DFT results

We ran r²SCAN with HSE06 band edges on a Bi-on-La antisite in Ba2LaBiO6 in C2/m, no. 12 (growth conditions giving the lowest defect formation energy) (remark: further charges may be stable) and found that its defect formation energy at mid-gap is -0.07 eV.